Calculated properties

monoclinic LaY₃Hf₂Zr₂O₁₄ (C2/m); PBE0 (remark: doubtful: it includes the strain energy of another functional's geometry); mixing enthalpy with respect to R-3m LaY₃Hf₄O₁₄ and R-3m LaY₃Zr₄O₁₄: -0.065 meV atom⁻¹